| crystal | symmetry | system | functional | remark | result |
|---|---|---|---|---|---|
| VNaO2F2 | P2_1, #4 | Mg substituting for Na | r²SCAN with HSE06 band edges | further charges may be stable | zero-phonon transition energy for hole capture by the q = 0 defect 2.69 eV; E_rel (h⁺ capture at q = 0) 0.90 eV; mean phonon energy E_ph for capture of a hole by the 0 charge state 82 meV; lower-bound Huang-Rhys factor for capture of a hole by the defect with charge 0 11.0; classical hole capture barrier from the configuration coordinate diagram (initial charge 0) 0.88 eV; photoluminescence peak energy for radiative recombination of a valence-band hole with the defect in charge state 0 1.78 eV |
| Ti4SrO8 | P-1, #2 | neutral vacancy on the Sr sublattice, Sr-rich | r²SCAN+U | - | change in total magnetic moment 0.0 Bohr magnetons |
| zinc-blende gallium(III) nitride | - | Fe substituting for Ga | r²SCAN with HSE06 band edges | - | (2+/1+) CTL above the VBM 0.06 eV; (2+/1+) CTL below the CBM 2.95 eV; (1+/0) CTL above the VBM 0.66 eV; donor ionization energy (1+/0) 2.34 eV |
| HfZrO4 | Pc | Ga on Hf's site next to Ga on Hf's site, an ordered alloy | PBE0 | - | pairing energy (energy cost of separating the pair) for (Ga_Hf–Ga_Hf)^2- formed from Ga_Hf^1- + Ga_Hf^1- 0.00 eV |
| SrSbAsO6(10-11) surface | P312, #149 | outermost layer O, subsurface O and As, from the bulk band edges | HSE06 hybrid DFT | - | ionization potential (IP) 8.92 eV |
| V1.75Nb0.25O5 | C2/c | random alloy | r2SCAN meta-GGA | - | enthalpy of formation -2.48 eV/atom |
| chalcopyrite AlGaP2 | - | P-on-Al antisite | r²SCAN with HSE06 band edges | - | (2+/1+) CTL above the VBM 1.10 eV; (2+/1+) CTL below the CBM 1.18 eV; (1+/0) CTL above the VBM 1.51 eV; donor ionization energy (1+/0) 0.77 eV; acceptor ionization energy (0/1-) 2.05 eV; (0/1-) CTL below the CBM 0.23 eV |
| MgHf2Zn3 | P4/mmm | (101) surface, ending in HfZn over MgZn | r2SCAN meta-GGA | - | specific surface energy 1.73 J m⁻² |